Calculated properties

Calculations on the gas-phase dissociative ionization e⁻ + Htfac → CH3C(O)CHCCF3⁺ (as loosely held pieces) + OH + 2 e⁻ (parent molecule: trifluoroacetylacetone (enol)) with B2GP-PLYP-D3(BJ)//ωB97X-D3(BJ) (remark: this method's mean absolute error is over its lab check's limit) yield a 0 K thermochemical limit for the reaction of 12.54 eV. Calculations on electron-attachment-induced NO loss from gas-phase Fe(CO)2(NO) giving Fe(CO)2⁻ with r2SCAN-D4//ωB97X-D3(BJ) (remark: not checked against measurements; a ground state's spin is unsure) yield a 0 K thermochemical limit for the reaction of 1.77 eV. With ωB97M-V//ωB97X-D3(BJ), we obtain for the gas-phase dissociative electron attachment e⁻ + SnH2(py) → SnH2⁻ + pyridine (py: pyridine) (remark: not checked against measurements) a 0 K thermochemical limit for the reaction of -0.23 eV. With CCSD(T)//ωB97X-D3(BJ), we obtain for the loss of Cl⁻ from SnCl(NH2)3 on gas-phase electron attachment to leave neutral Sn(NH2)3 (remark: not checked against measurements) a 0 K thermochemical limit for the reaction of 0.43 eV. With CCSD(T)//ωB97X-D3(BJ), we obtain for the gas-phase ion-pair formation e⁻ + Si(OH)3(OMe) → Si(OH)2(OMe)⁺ + OH⁻ + e⁻ (remark: not checked against measurements) a 0 K thermochemical limit for the reaction of 10.60 eV. Calculations on the gas-phase electron–SnF3(OH) collision process yielding the SnF2(OH)⁺ fragment ion, a neutral F atom and 2 free electrons with CCSD(T)//ωB97X-D3(BJ) (remark: not checked against measurements) yield a 0 K thermochemical limit for the reaction of 14.09 eV. Calculations on the electron-induced heterolytic cleavage Si2H4 → Si2H3⁺ + H⁻ in the gas phase (parent molecule: disilene) with r2SCAN-D4//ωB97X-D3(BJ) (remark: not checked against measurements) yield a 0 K thermochemical limit for the reaction of 10.32 eV. With ωB97M-V//ωB97X-D3(BJ), we obtain for the gas-phase dissociative ionization e⁻ + MoMeF2 → MoF2 + CH3⁺ + 2 e⁻ (remark: not checked against measurements) a 0 K thermochemical limit for the reaction of 12.38 eV. Calculations on the ionizing electron–Sc(NH2)3 collision in the gas phase that yields the Sc(NH2)2 cation, a neutral NH2 fragment and 2 free electrons with CCSD(T)//ωB97X-D3(BJ) (remark: not checked against measurements) yield a 0 K thermochemical limit for the reaction of 10.30 eV. Calculations on the gas-phase ion-pair formation e⁻ + ZnCl2(OMe2) → ZnCl(OMe2)⁺ + Cl⁻ + e⁻ with B2GP-PLYP-D3(BJ)//ωB97X-D3(BJ) (remark: not checked against measurements) yield a 0 K thermochemical limit for the reaction of 7.33 eV. Calculations on the gas-phase dissociative ionization e⁻ + InMe2(nBu) → InMe(nBu)⁺ + CH3 + 2 e⁻ with B2GP-PLYP-D3(BJ)//ωB97X-D3(BJ) (remark: not checked against measurements) yield a 0 K thermochemical limit for the reaction of 8.14 eV. Calculations on the gas-phase dissociative ionization e⁻ + InH(OtBu) → InH⁺ + OtBu + 2 e⁻ with B2GP-PLYP-D3(BJ)//ωB97X-D3(BJ) (remark: not checked against measurements) yield a 0 K thermochemical limit for the reaction of 9.95 eV. Calculations on the gas-phase dissociative electron attachment e⁻ + SeMe(SMe) → SeMe⁻ + SMe with B2GP-PLYP-D3(BJ)//ωB97X-D3(BJ) (remark: not checked against measurements) yield a 0 K thermochemical limit for the reaction of 0.69 eV. Calculations on the gas-phase electron–GaH(NH2) collision process yielding the Ga(NH2)⁺ fragment ion, a neutral H atom and 2 free electrons with r2SCAN-D4//ωB97X-D3(BJ) (remark: not checked against measurements) yield a 0 K thermochemical limit for the reaction of 9.97 eV. With ωB97M-V//ωB97X-D3(BJ), we obtain for the gas-phase dissociative ionization e⁻ + AsH(NHMe)2 → AsH(NHMe)⁺ + NHMe + 2 e⁻ (remark: not checked against measurements) a 0 K thermochemical limit for the reaction of 9.58 eV. Calculations on the gas-phase dissociative electron attachment e⁻ + ClO2F → ClO2⁻ + F with ωB97M-V//ωB97X-D3(BJ) (remark: not checked against measurements) yield a 0 K thermochemical limit for the reaction of 0.01 eV. With CCSD(T)//ωB97X-D3(BJ), we obtain for the InH + F⁺ + 2e⁻ channel in the electron ionization of gas-phase InHF (remark: not checked against measurements) a 0 K thermochemical limit for the reaction of 20.88 eV. With CCSD(T)//ωB97X-D3(BJ), we obtain for the gas-phase dissociative electron attachment e⁻ + InMe(OH)2 → InMe(OH) + OH⁻ (remark: not checked against measurements) a 0 K thermochemical limit for the reaction of 2.03 eV. Calculations on the gas-phase dissociative electron attachment e⁻ + Ir(CO)(PF3) → Ir(CO)⁻ + PF3 with ωB97M-V//ωB97X-D3(BJ) (remark: not checked against measurements; unsure, as CCSD(T) disagrees; includes a large, rough spin-orbit shift) yield a 0 K thermochemical limit for the reaction of 0.94 eV. Calculations on the gas-phase dissociative ionization e⁻ + ZrCl3(NEtMe) → ZrCl2(NEtMe)⁺ (rearranged) + Cl + 2 e⁻ with PBE0-D3(BJ)//ωB97X-D3(BJ) (remark: not checked against measurements) yield a 0 K thermochemical limit for the reaction of 11.53 eV. Calculations on the gas-phase ion-pair formation e⁻ + GaMe2(NEtMe) → GaMe2⁻ + NEtMe⁺ (rearranged) + e⁻ with PBE0-D3(BJ)//ωB97X-D3(BJ) (remark: not checked against measurements) yield a 0 K thermochemical limit for the reaction of 7.63 eV. With PBE0-D3(BJ)//ωB97X-D3(BJ), we obtain for the gas-phase ion-pair formation e⁻ + SnMe(CF3) → SnMe⁺ + CF3⁻ + e⁻ (remark: not checked against measurements) a 0 K thermochemical limit for the reaction of 7.61 eV. With B2GP-PLYP-D3(BJ)//ωB97X-D3(BJ), we obtain for the gas-phase dissociative ionization e⁻ + GaMe(O2CH) → Ga(O2CH)⁺ + CH3 + 2 e⁻ (remark: not checked against measurements) a 0 K thermochemical limit for the reaction of 10.30 eV. Calculations on the dissociative (e,2e) ionization of gas-phase Fe(CO)3(PH3) to CO⁺ and neutral Fe(CO)2(PH3) with r2SCAN-D4//ωB97X-D3(BJ) (remark: not checked against measurements; the double hybrid and the other functionals disagree; a ground state's spin is unsure) yield a 0 K thermochemical limit for the reaction of 15.63 eV.